DFT results

According to r2SCAN+rVV10, La-substituted GaN in the layered hexagonal phase, kept flat, with La at 8.33% cation-site occupancy (clamped to the wurtzite phase's (0001) plane at -1% biaxial strain, one quasi-random Ga44La4N48 cell) (remark: not checked against measurements) has an energy difference from the wurtzite film, E − E_film(wurtzite) of 535.9 meV per formula unit. According to r2SCAN+rVV10, Ga-substituted Al0.67Sc0.33N in the layered hexagonal phase, kept flat, with Ga at 16.7% cation-site occupancy (clamped to the wurtzite phase's (0001) plane at +3% biaxial strain, one quasi-random Al24Sc16Ga8N48 cell) (remark: not checked against measurements) has an energy difference from the wurtzite film, E − E_film(wurtzite) of 105.8 meV per formula unit. According to r2SCAN+rVV10, In-substituted AlN in the layered hexagonal phase, kept flat, with In at 16.7% cation-site occupancy (clamped to the wurtzite phase's (0001) plane at -3% biaxial strain, one quasi-random Al40In8N48 cell) (remark: not checked against measurements) has an energy difference from the wurtzite film, E − E_film(wurtzite) of 723.3 meV per formula unit. At the HSE06 on r2SCAN+rVV10 geometries level, B-substituted Al0.75Sc0.25N in the layered hexagonal phase, kept flat, with B at 8.33% cation-site occupancy (clamped to the wurtzite phase's (0001) plane at -3% biaxial strain, one quasi-random Al32Sc12B4N48 cell) (remark: not checked against measurements) shows an energy difference from the wurtzite film, E − E_film(wurtzite) of 340.9 meV per formula unit. According to r²SCAN, In-substituted GaN in the layered hexagonal phase, kept flat, with In at 33.3% cation-site occupancy (clamped to the wurtzite phase's (0001) plane at -1% biaxial strain, one quasi-random Ga32In16N48 cell) (remark: not checked against measurements) has an energy difference from the wurtzite film, E − E_film(wurtzite) of 551.7 meV per formula unit. At the HSE06 on r2SCAN+rVV10 geometries level, La-substituted AlN in the layered hexagonal phase, kept flat, with La at 16.7% cation-site occupancy (clamped to the wurtzite phase's (0001) plane at -1% biaxial strain, one quasi-random Al40La8N48 cell) (remark: not checked against measurements) shows an energy difference from the wurtzite film, E − E_film(wurtzite) of 461.4 meV per formula unit. At the HSE06 on r2SCAN+rVV10 geometries level, layered hexagonal (held flat) GaN with Sc on 25% of the cation sites (clamped to the wurtzite phase's (0001) plane at -3% biaxial strain, one quasi-random Ga36Sc12N48 cell) (remark: not checked against measurements) shows an energy difference from the wurtzite film, E − E_film(wurtzite) of 555.5 meV per formula unit. According to PBEsol, layered hexagonal (held flat) GaN with Y on 33.3% of the cation sites (clamped to the wurtzite phase's (0001) plane at -1% biaxial strain, one quasi-random Ga32Y16N48 cell) (remark: not checked against measurements) has an energy difference from the wurtzite film, E − E_film(wurtzite) of 346.7 meV per formula unit. According to r²SCAN, layered hexagonal (held flat) GaN with Sc on 33.3% of the cation sites (clamped to the wurtzite phase's (0001) plane at +3% biaxial strain, one quasi-random Ga32Sc16N48 cell) (remark: not checked against measurements) has an energy difference from the wurtzite film, E − E_film(wurtzite) of 184.3 meV per formula unit. At the LDA level, Mg/Ta co-substituted AlN in the layered hexagonal phase, kept flat, with cation-site fractions of 25% and 12.5%, respectively (clamped to the wurtzite phase's (0001) plane at 0% biaxial strain, one quasi-random Al30Mg12Ta6N48 cell) (remark: not checked against measurements) shows an energy difference from the wurtzite film, E − E_film(wurtzite) of 189.8 meV per formula unit. At the r2SCAN+rVV10 level, layered hexagonal (held flat) Al0.67Sc0.33N with B on 8.33% of the cation sites (clamped to the wurtzite phase's (0001) plane at -3% biaxial strain, one quasi-random Al28Sc16B4N48 cell) (remark: not checked against measurements) shows an energy difference from the wurtzite film, E − E_film(wurtzite) of 313.2 meV per formula unit. According to PBEsol, La-substituted Al0.75Sc0.25N in the layered hexagonal phase, kept flat, with La at 8.33% cation-site occupancy (clamped to the wurtzite phase's (0001) plane at +1% biaxial strain, one quasi-random Al32Sc12La4N48 cell) (remark: not checked against measurements) has an energy difference from the wurtzite film, E − E_film(wurtzite) of 236.3 meV per formula unit. At the PBEsol level, Gd-substituted AlN in the layered hexagonal phase, kept flat, with Gd at 33.3% cation-site occupancy (clamped to the wurtzite phase's (0001) plane at +3% biaxial strain, one quasi-random Al32Gd16N48 cell) (remark: not checked against measurements) shows an energy difference from the wurtzite film, E − E_film(wurtzite) of 202.4 meV per formula unit. According to r²SCAN, layered hexagonal (held flat) AlN with Lu on 33.3% of the cation sites (clamped to the wurtzite phase's (0001) plane at -2% biaxial strain, one quasi-random Al32Lu16N48 cell) (remark: not checked against measurements) has an energy difference from the wurtzite film, E − E_film(wurtzite) of 458.8 meV per formula unit. At the HSE06 on r2SCAN+rVV10 geometries level, layered hexagonal (held flat) AlN with B on 4.17% of the cation sites (clamped to the wurtzite phase's (0001) plane at 0% biaxial strain, one quasi-random Al46B2N48 cell) (remark: not checked against measurements) shows an energy difference from the wurtzite film, E − E_film(wurtzite) of 422.1 meV per formula unit. At the HSE06 on r2SCAN+rVV10 geometries level, Sc-substituted AlN in the layered hexagonal phase, kept flat, with Sc at 27.1% cation-site occupancy (clamped to the wurtzite phase's (0001) plane at +1% biaxial strain, one quasi-random Al35Sc13N48 cell) (remark: not checked against measurements) shows an energy difference from the wurtzite film, E − E_film(wurtzite) of 205.4 meV per formula unit.